First-principles data

We ran LAK with a full core hole on r2SCAN geometries on an O atom (neighbours Zn at 1.99 Å (which has 4 O), In at 2.15 Å (4 O), In at 2.18 Å (5 O), In at 2.34 Å (6 O); 1.94 Å from the defect) at an O vacancy (charge +2; the missing O was bonded to 2 In and 2 Zn; nearest metals Zn at 2.0 Å, In at 2.2 Å, In at 2.5 Å, Zn at 2.6 Å and Ga at 3.1 Å) in amorphous InGaZnO4 (a-InGaZnO4) (1 eV broadening, energy scale calibrated to ZnO's measured peak) (remark: not checked against measurements; a learned potential made the glass; includes a lasting rearrangement of the glass) and found that its peak cross-section of the O K-edge absorption (1st of 2 peaks) is 1.15 Mb and its peak cross-section of the O K-edge absorption (2nd of 2 peaks) is 0.66 Mb.